r2SCAN+rVV10 run on Ba2KAsO5 [Immm] finished: E_f = -2.23 eV/atom
r2SCAN+D3(BJ)-ATM run on W6Ta [R-3m] finished: E_f = -0.06 eV/atom
hybrid DFT (HSE06) run on InB3N4 [P-43m] finished: computed band gap = 4.64 eV
mBEEF run on BiCuSr [I41md] (remark: doubtful: it includes the strain energy of another functional's geometry) finished: E_f = -0.59 eV/atom
PET-MAD-S 1.6 (machine-learned potential) run on CsSn4Bi3 [P4/mmm] (remark: doubtful: it relaxed to a cell whose proportions differ from the given one's by over 8%) finished: elastic stiffness coefficient c11 = 51.59 GPa, elastic stiffness coefficient c12 = 23.88 GPa, elastic stiffness coefficient c13 = 14.57 GPa, elastic stiffness coefficient c33 = 16.74 GPa, elastic stiffness coefficient c44 = 1.50 GPa
DFT (r2SCAN) run on IrCdNaH6 [F-43m], under 7.5 GPa finished: minimum optical phonon frequency ω_min at the Γ point (imaginary modes negative) = 99.69 cm-1
DFT (r2SCAN) run on PtPd5Zr2Sc4 [C2/m] finished: E_f = -0.90 eV/atom
vdW-DF2 run on Heusler AlIr2Mn finished: minimum optical phonon frequency ω_min at the Γ point (imaginary modes negative) = 132.1 cm-1
hybrid DFT (HSE06) run on MnSTe [F-43m] finished: computed band gap = 0.37 eV
DFT-LDA run on B2 iron monoaluminide (remark: without LO-TO splitting) finished: ω_max(Γ) = 368 cm-1
hybrid DFT (HSE06) run on MoV2 [P-3m1] finished: computed band gap = 0.00 eV
SevenNet-l3i5 (machine-learned potential) run on Hf3VP4 [P3m1] finished: G_VRH = 54.32 GPa, aggregate Young's modulus Y (VRH) = 144.2 GPa, elastic stiffness coefficient c11 = 191.1 GPa, elastic stiffness coefficient c12 = 102.6 GPa, elastic stiffness coefficient c13 = 123.1 GPa, elastic stiffness coefficient c33 = 170.2 GPa